Simulation summary

formula & symmetry & theory & largest lasting moment of a d shell in the paramagnet [μB] & largest instantaneous moment of a d shell [μB] & mass enhancement of the quasiparticles \\
\hline
orthorhombic Ti4AlC2O & No. 38 & PBEsol+DMFT & 0.085 & 1.549 & 1.144 \\